Calculated properties

Task: estimate the r2SCAN meta-GGA result for orthorhombic Ti4Mo2Si5 (space group #72) (remark: metallic, and in good metals electrons carry most of the heat).
Answer: B/G ratio 1.47, longitudinal wave speed c_L 7.99 km s⁻¹, transverse speed of sound 4.77 km s⁻¹, average speed of sound 5.28 km s⁻¹, θ_Debye 645 K and minimal lattice thermal conductivity (k_min) 1.6 W m-1 K-1